Calculated properties

compound; symmetry; system; method; remark; transition level above valence band (+1/0) [eV]; pressure coefficient of the transition level's height above the valence band (+1/0) [meV/GPa]; pressure coefficient of the transition level's depth below the conduction band (+1/0) [meV/GPa]
wurtzite AlN; P6_3mc; Ru_Al defect, lowest-energy configuration for each charge state; r2SCAN; not checked against measurements; 2.32; 5; 37